Crystal; Case; Functional; Remark; Result
W on Si's site near the interface of pseudomorphic Si0.75Ge0.25 on Si(001); in Si0.75Ge0.25, 2.1 Å from interface 1, bonded to 4 Si atoms; r2SCAN; one site in one model; transition level above valence band of Si0.75Ge0.25 (0/-1) 0.52 eV
an O vacancy near the interface of HfO2/SiO2 on Si0.75Ge0.25(001) strained to Si; 1.3 Å into the amorphous SiO2 from interface 1, the upper (001) face of Si0.75Ge0.25 against SiO2; HSE06; "one site in one model; one charge is only metastable; this method missed its lab check"; "transition level above valence band of Si0.75Ge0.25 (+2/0) -0.52 eV; transition level above valence band of Si0.75Ge0.25 (+1/0) -1.20 eV"
a Ge dangling bond (backed by two Si and one Ge) with added OH near the interface of SiO2 on relaxed Si0.75Ge0.25(001); 0.9 Å into the Si0.75Ge0.25 from interface 1; r2SCAN; "one site in one model; one charge is only metastable; a lower structure may be missing; the passivant also bonds to other atoms; a lower electronic state wasn't relaxed; its rebonding leaves an atom further out short of a bond; the same calculation in HSE06 missed its lab check"; "transition level above valence band of Si0.75Ge0.25 (+2/+1) -0.19 eV; transition level above valence band of Si0.75Ge0.25 (+2/0) -0.40 eV"